formula & symmetry & case & functional & ionization energy [eV] \\
\hline
cubic TlCl(001) slab & Fm-3m & 9.8 Å film & DFT-PBEsol & 5.61 \\
monoclinic KAgO2(010) slab & P21/c & 7.4 Å film & HSE06@PBE & 5.31 \\
GeSiO4 & Cmmm & (100) surface, 15.3 Å film & WC & 7.93 \\
rutile-type ZrO2 & P42/mnm & (100) surface, 9.8 Å film & SCAN & 7.94 \\